[r2SCAN] LiLa3Ti4O12 (Cm), neutral La vacancy (11-fold site), 40-atom cell: near-Fermi-level density of states (DOS, window half-width ≈ 0.4 eV) = 0.202 states/eV per atom
[PBEsol] Sc3Ir2NiSn3 (P31m, trigonal): near-Fermi-level density of states (DOS, window half-width ≈ 0.4 eV) = 0.346 states/eV per atom
[PBEsol] Hf2VPtN (P4/mmm, tetragonal): near-Fermi-level density of states (DOS, window half-width ≈ 0.4 eV) = 0.708 states/eV per atom
[PBEsol] MgYCu4 (F-43m, cubic): near-Fermi-level density of states (DOS, window half-width ≈ 0.4 eV) = 0.457 states/eV per atom
[HISS] InGa3N2As2 (Pm, monoclinic), neutral arsenic-on-nitrogen antisite defect (next to 3 Ga and 1 In), 32-atom cell: near-Fermi-level density of states (DOS, window half-width ≈ 0.4 eV) = 0.033 states/eV per atom
[r2SCAN] Sc3RhGa3Si2 (P31m, trigonal), lanthanum substituting for scandium, 1 in 9: near-Fermi-level density of states (DOS, window half-width ≈ 0.4 eV) = 0.313 states/eV per atom
[LDA] Nb12Fe2PdRu (Fm-3, cubic): near-Fermi-level density of states (DOS, window half-width ≈ 0.4 eV) = 0.892 states/eV per atom
[r2SCAN] Ba2Mg3Zn (R-3m, rhombohedral), indium substituting for magnesium, 1 in 12: near-Fermi-level density of states (DOS, window half-width ≈ 0.4 eV) = 0.830 states/eV per atom
[PBEsol+SOC] CuAl2O4 (I41/amd): near-Fermi-level density of states (DOS, window half-width ≈ 0.4 eV) = 0.489 states/eV per atom, highest spin magnetic moment among all atomic sites = 0.630 μ_B, largest orbital moment magnitude on any atom = 0.137 μ_B
[PBEsol] La2VIr4Si3 (P-4m2) (remark: doubtful: it relaxed to a cell whose proportions differ from the given one's by over 8%): near-Fermi-level density of states (DOS, window half-width ≈ 0.4 eV) = 0.681 states/eV per atom, spin polarisation of the electronic states near the Fermi level = -0.78 %, highest spin magnetic moment among all atomic sites = 0.139 μ_B
[r2SCAN] K2WCl4Br2 (I4/m, tetragonal), neutral tungsten-on-bromine antisite defect, 36-atom cell (remark: doubtful: a missing or small moment may come from starting with too little spin, or none): near-Fermi-level density of states (DOS, window half-width ≈ 0.4 eV) = 0.621 states/eV per atom
[TM] kullerudite (nickel diselenide): near-Fermi-level density of states (DOS, window half-width ≈ 0.4 eV) = 0.669 states/eV per atom
[rev-vdW-DF2] Y3IrPd2Al3 (P31m, trigonal), neutral aluminum-on-yttrium antisite defect, 27-atom cell: near-Fermi-level density of states (DOS, window half-width ≈ 0.4 eV) = 0.649 states/eV per atom
[PBEsol] L12 Pt3Ag, erbium substituting for silver, 1 in 8: near-Fermi-level density of states (DOS, window half-width ≈ 0.4 eV) = 0.963 states/eV per atom, spin polarisation of the electronic states near the Fermi level = -11.71 %, net spin magnetic moment per cell = 3.121 μ_B, highest spin magnetic moment among all atomic sites = 2.779 μ_B
[r2SCAN] Ti12PtIn3 (P4/mmm, tetragonal), neutral platinum-on-indium antisite defect (site 2 of 2), 32-atom cell: near-Fermi-level density of states (DOS, window half-width ≈ 0.4 eV) = 1.300 states/eV per atom
[revTPSS] A15 Nb3Ge (Pm-3n) (remark: doubtful: the average over energy may be far from the value at the Fermi level itself, and can even change the other way): near-Fermi-level density of states (DOS, window half-width ≈ 0.4 eV) = 1.110 states/eV per atom
[r²SCAN+SOC] La6PdIn2 (P-62m, hexagonal): near-Fermi-level density of states (DOS, window half-width ≈ 0.4 eV) = 1.252 states/eV per atom
[r²SCAN+SOC] ZrAuGa (P3m1, trigonal): near-Fermi-level density of states (DOS, window half-width ≈ 0.4 eV) = 0.286 states/eV per atom
[optB88-vdW] YIr6Ge3Si (P-6m2, hexagonal), neutral iridium monovacancy (12-fold site), 33-atom cell: near-Fermi-level density of states (DOS, window half-width ≈ 0.4 eV) = 0.375 states/eV per atom
[PBEsol] Sr2LaRh4Sb3 (C222), Ni substituting for Rh (site 1 of 3), 1 in 12: near-Fermi-level density of states (DOS, window half-width ≈ 0.4 eV) = 0.634 states/eV per atom
[r²SCAN+D3(BJ)-ATM+SOC] ZrTa3Nb4 (P4/mmm, tetragonal): near-Fermi-level density of states (DOS, window half-width ≈ 0.4 eV) = 1.428 states/eV per atom
[r2SCAN] Y4ScP5 (I4/m, tetragonal): near-Fermi-level density of states (DOS, window half-width ≈ 0.4 eV) = 0.082 states/eV per atom
[PBEsol+SOC] CsRbFeH4 (I-4m2, tetragonal): near-Fermi-level density of states (DOS, window half-width ≈ 0.4 eV) = 0.770 states/eV per atom, highest spin magnetic moment among all atomic sites = 2.032 μ_B, largest orbital moment magnitude on any atom = 0.197 μ_B
[r2SCAN] ScSnO2 (R-3m), neutral Sc vacancy, 28-atom cell: near-Fermi-level density of states (DOS, window half-width ≈ 0.4 eV) = 0.153 states/eV per atom